DFT results

Ti3CoPt2Si3 (P3m1), -1% biaxial strain in the (0001) plane
functional: r2SCAN
strain component in the direction normal to (0001): 1.071 %

NaNCO (R3m), -2.4% biaxial strain in the (0001) plane
functional: PBEsol
strain component in the direction normal to (0001): 1.099 %

IrLa3Ni2Pb3 (#189), -0.75% isotropic strain within the (0001) plane
functional: r2SCAN
strain component in the direction normal to (0001): 0.733 %

AlNb2Ru4Ti (#166), -1% isotropic strain within the (0001) plane
functional: r2SCAN
strain component in the direction normal to (0001): 0.908 %

CdCu2Sc4Zn (#166), -0.75% isotropic strain within the (0001) plane
functional: r2SCAN
strain component in the direction normal to (0001): 0.456 %

erbium oxyfluoride (ErOF) (#166), -1% isotropic strain within the (0001) plane
functional: PBEsol
strain component in the direction normal to (0001): 1.027 %

HgSTe3Zn3 (#160), +1.5% isotropic strain within the (0001) plane
functional: r2SCAN
strain component in the direction normal to (0001): -0.967 %

F6KMnV (#149), -2% isotropic strain within the (0001) plane
functional: HSE06
strain component in the direction normal to (0001): 2.576 %

O8Pd4Sr (#166), -3% isotropic strain within the (0001) plane
functional: r2SCAN
strain component in the direction normal to (0001): 3.072 %

Hf2N2Se (#194), +1.6% isotropic strain within the (0001) plane
functional: r2SCAN
strain component in the direction normal to (0001): -1.109 %

lead sulfide (PbS) (#186), +2% isotropic strain within the (0001) plane
functional: r²SCAN+rVV10
strain component in the direction normal to (0001): -3.045 %

xenon (Xe) (#194), -1.2% isotropic strain within the (0001) plane
functional: HSE06+D3
strain component in the direction normal to (0001): 0.508 %